DFT results

Crystal	Symmetry	Case	Method	Calculated lowest direct bandgap [eV]
carbon dioxide	R-3m	at a pressure of 0.5 GPa	PBEsol+D4	7.422
Hf₃SSe₃Te₂	Cm	under biaxial strain of +1.6% in the (100) plane	HSE06+D3(BJ)	0.913